First-principles data

Formula, Space group, Functional, Remark, Result
tetragonal Sr₂Pt₃AuGa₄, P4̄m2, DFT-r2SCAN, -, mean atoms-in-molecules (AIM) basin volume for Sr 18.0 Å^3; mean atoms-in-molecules (AIM) basin volume for Pt 26.9 Å^3; mean atoms-in-molecules (AIM) basin volume for Au 24.1 Å^3; mean atoms-in-molecules (AIM) basin volume for Ga 15.3 Å^3
Ca3Cr3(PO4)4, P-1, r2SCAN+U, -, elastic modulus c24 1.5 GPa; elastic modulus c25 7.6 GPa; elastic modulus c26 -5.8 GPa; elastic modulus c34 -11.5 GPa; elastic modulus c35 -5.5 GPa; elastic modulus c36 -2.0 GPa
Na2LaYO4, P2/m, DFT-r2SCAN, -, enthalpy of formation -2.92 eV/atom
cubic YPdCu₄, F4̄3m, DFT-r2SCAN, -, incompressibility 132 GPa
tetragonal LaUZn₂Sb₂O₂, P4mm, DFT-r2SCAN, -, calculated E_gap 0.09 eV
trigonal PbErInCl₆, P3̄1c, DFT-HSE06, 4f levels left out, calculated E_gap 4.31 eV
CrRhO4, I41md, r2SCAN+U, -, average imaginary part of the interband relative permittivity (800–2500 nm) 12
monoclinic Ca₂FeNbO₆, P2₁/c, r2SCAN+U, -, ΔE_hull 0.0 meV atom⁻¹; D_calc 4.61 g/cc